Computed values

According to PBEsol, ordered Zr0.5Ti0.5O2 in #5 has a highest zone-centre vibration of the computed cell of 821.6 cm⁻¹.
At the PBEsol level, K4HgAsP in #160 shows an energy of formation of -0.40 eV per atom.
At the PBE+D3(BJ) level, the point defect I_Se (site 2 of 2) in 2H ε-GaSe (under -0.75% of biaxial strain in the (0001) plane, 1 in 16) shows a lattice constant a of 3.751 Å, a lattice constant c of 16.05 Å, a mean distance from the doped site to its 3 nearest neighbours of 2.788 Å and a change in volume per atom of 0.737 %.
At the PBEsol level, Hf substituting for Ti (site 1 of 2) in Ti3TaSi8 in Cm (1 in 6) shows a density of states within about 0.4 eV of the Fermi level of 0.338 states/eV per atom.
At the PBE level, the (100) surface of tetragonal CsO2 (6.7 Å film) shows a surface energy of 0.20 J/m².
At the PBEsol+D3(BJ) level, a 2D form of ordered In0.5Ga0.5Se in #160 (4 layers) (remark: doubtful) shows an electron affinity of 5.08 eV.
At the PBE level, the neutral point defect Va_Cu in RbCu4S3 (rubidium copper sulfide) in #123 (32-atom cell) shows a mean outward shift of the defect site's first shell of neighbours of -0.009 Å and a largest shift of a host atom of 0.156 Å.
According to LDA, the (010) surface of YInScAlN4 in Cm (8.8 Å film) (remark: doubtful: it includes the strain energy of another functional's geometry) has a surface energy of 1.34 J/m².